Formula	Theory	Result
Mo substituting for one Al atom in the top layer of Al/Co-terminated CoAl(110)	rev-vdW-DF2	h_Mo above the clean-surface top atomic plane -0.07 Å; off-centre displacement of the molybdenum atom 0.07 Å; distance between Mo and the closest Co atom 2.43 Å; distance between Mo and the closest Al atom 2.86 Å; Bader net atomic charge Q(Mo) 0.35 e; maximal displacement magnitude among host atoms 0.09 Å
Mo_Al in Al3Sc(111) (Al/Sc-terminated, site depth 2.5 Å)	rev-vdW-DF2	h_Mo above the clean-surface top atomic plane -2.51 Å; off-centre displacement of the molybdenum atom 0.01 Å; distance between Mo and the closest Sc atom 2.81 Å; distance between Mo and the closest Al atom 2.82 Å; Bader net atomic charge Q(Mo) -1.12 e; maximal displacement magnitude among host atoms 0.14 Å